First-principles data

| compound | system | method | remark | ruthenium 3d5/2 electron binding energy below the Fermi level after calibration against a single experimental peak [eV] | binding energy offset of the ruthenium 3d5/2 photoemission peak from the substrate's own peak [eV] | initial-state part of BE(Ru 3d5/2) − BE(substrate Ru 3d5/2) [eV] | final-state term of ΔEB(Ru 3d5/2) relative to the substrate peak [eV] |
|---|---|---|---|---|---|---|---|
| bare Ru(0001) | surface Ru atom (bonded to 9 Ru, and to Si of the adsorbate; level with the adsorbate-free surface's top heavy atom) beside the adsorbed product of the step SiMe3(NMe2) → SiMe3* + NMe2*, coverage 0.99 per nm² | r²SCAN ΔSCF on r²SCAN+rVV10 geometries | its lab check passed, but had no case like this; the product may have lower forms | 279.56 | -0.43 | -0.47 | 0.04 |